Task: estimate the r2SCAN+D4 result for Cu3Te2 (space group P4mm, no. 99).
Answer: electronic DOS in a window of about ±0.2 eV centered on the Fermi energy 0.374 states/eV per atom

Q: What does Stillinger-Weber (force field) give for ordered Hg0.2Zn0.8Se0.6Te0.4 (space group R3m, no. 160)?
A: The mean atomic volume is 25.8 Å³ per atom.

Task: estimate the r2SCAN meta-GGA result for WC-type vanadium carbide (+1% biaxial strain in the (0001) plane) (remark: without LO-TO splitting).
Answer: highest optical phonon frequency at Γ 507 cm⁻¹

Q: What does WC give for a two-dimensional crystal of AuBr (gold(I) bromide)?
A: The conduction band minimum below the vacuum level is 3.26 eV.

Q: What does PW91 give for MnP-type nickel germanide (+1.6% uniaxial strain along [100], other dimensions held)?
A: The electronic DOS in a window of about ±0.2 eV centered on the Fermi energy is 0.275 states/eV per atom.

Q: What does DFT (PBEsol) give for HfSnGe2O8 (space group Cmm2) (-1.2% biaxial strain in the (010) plane)?
A: The computed direct band gap is 2.050 eV.

Task: estimate the SevenNet-0 (machine-learned potential) result for ScPb2BiO6 (space group Amm2, no. 38).
Answer: mean atomic volume 15.4 Å³ per atom

Task: estimate the DFT-LDA result for ordered PbGe0.5Si2.5 (space group Cmm2, no. 35) (remark: doubtful).
Answer: electronic DOS in a window of about ±0.2 eV centered on the Fermi energy 0.082 states/eV per atom

Q: What does EAM (force field) give for Co3Pd (space group P-6m2) (remark: without LO-TO splitting)?
A: The highest optical phonon frequency at Γ is 301 cm⁻¹.

As measured, PbZrO3 (Pbam) has a density of 8.3 g/cm³.
Task: estimate the DFT (PBE) result for PbZrO3 (space group P4mm).
Answer: D_calc 7.734 g cm⁻³, average nearest-neighbor distance ⟨d_NN⟩ 2.141 angstrom, lattice constant a 4.151 angstrom, c-axis length 4.316 angstrom and minimum distance from Pb to any other atom 2.566 angstrom

Q: What does DFT (PBEsol) give for ordered CsAg2Cl2I0.5Br0.5 (space group Pm, no. 6) (-2.4% uniaxial strain along [001])?
A: The mean atomic volume is 30.7 Å³ per atom.

Q: What does DFT (PBE) give for Hf2CSi (space group R-3m, no. 166) (+3.38% shear strain between [11-20] and [0001])?
A: The electronic DOS in a window of about ±0.2 eV centered on the Fermi energy is 0.367 states/eV per atom, the elastic strain energy is 4.520 meV atom⁻¹ and the shear stress τ is 2.732 GPa.

Q: What does DFT (PBE) give for ordered Sn0.5Si0.125Ge0.375 (space group Pm, no. 6)?
A: The lattice constant a is 7.199 angstrom, the unit-cell parameter b is 4.332 angstrom, the c-axis length is 7.536 angstrom, the D_calc is 5.093 g cm⁻³, the average nearest-neighbor distance ⟨d_NN⟩ is 2.593 angstrom and the angle β between the conventional lattice vectors a and c is 90.01 degrees.

Q: What does HSE06@PBE give for ordered Mg0.5Cd0.25Zn0.25O (space group P4/mmm, no. 123)?
A: The computed direct band gap is 3.579 eV.

Q: What does r2SCAN meta-GGA give for SbVS4 (space group P3m1)?
A: The magnetization M is 0.18 Bohr magnetons per atom.

Task: estimate the PET-MAD-S 1.6 (machine-learned potential) result for MgCu7S6Se2 (space group P3m1).
Answer: polycrystalline shear modulus in the Voigt-Reuss-Hill approximation 18.84 GPa, polycrystalline Young's modulus (Hill) 52.53 GPa, C11 111.5 GPa, C12 71.51 GPa, C13 64.05 GPa and C33 121.8 GPa

Q: What does DFT (PBE) give for MgGePBi (space group R3m, no. 160) (at 2 GPa) (remark: doubtful)?
A: The electronic DOS in a window of about ±0.2 eV centered on the Fermi energy is 0.345 states/eV per atom.

Q: What does rigid-ion Morse (force field) give for cubic BaSnO3 (space group Pm-3m) (started as P4mm)?
A: The energy relative to the Pm-3m phase is 0.00 meV atom⁻¹.

Task: estimate the TPSS result for Zr2TiGeO8 (space group Cm) (+1% biaxial strain in the (100) plane).
Answer: m_e* 1.39 m_0

Q: What does MACE-MPA-0 (machine-learned potential) give for ordered In0.5Al0.5P (space group P-4m2, no. 115) (-2% uniaxial strain along [001])?
A: The mean atomic volume is 23.4 Å³ per atom.

Task: estimate the DFT (PBE) result for Ni2InSn (space group Pmm2, no. 25).
Answer: mean atomic volume 17.5 Å³ per atom

Task: estimate the LAK result for CdMnAsCl (space group P-6m2, no. 187).
Answer: magnetization M 1.25 Bohr magnetons per atom

Q: What does DFT (PBE) give for Sr2TiRuO6 (space group I4/m, no. 87) (+2.4% biaxial strain in the (001) plane)?
A: The magnetization M is 0.20 Bohr magnetons per atom.

Task: estimate the DFT (PBEsol) result for fluorite-type mercuric fluoride (at 5 GPa) (remark: doubtful).
Answer: mean electronic dielectric constant ε_∞ 3.861